* indium gallium aluminum nitride (InGa2Al5N8) (P3m1), neutral Ga-on-In antisite, 64-atom cell, from the pure elements: HSE06 (remark: doubtful: it includes the strain energy of another functional's geometry) E_form -2.0 eV
* SrHOBr(11-20) surface (P6_3mc), 10.4 Å film: r2SCAN theoretical direct band gap 4.886 eV